First-principles data

According to PET-OMat-S (machine-learned potential), monoclinic Pt3 Sn4 [C2/m, No. 12] has a formation energy of -0.48 eV/atom.

According to vdW-DF-cx, rhombohedral Al3 Au8 [R3̄c, No. 167] (remark: doubtful: it includes the strain energy of another functional's geometry) has a formation energy of -0.31 eV/atom.

At the r2SCAN meta-GGA level, ScPtNiSn [F-43m] shows a formation energy of -0.74 eV/atom.

At the HSE06 hybrid DFT level, tetragonal C5 Hf2 Nb1 Ta2 [I4/mmm, No. 139] (remark: doubtful: it includes the strain energy of another functional's geometry) shows a formation energy of -0.87 eV/atom.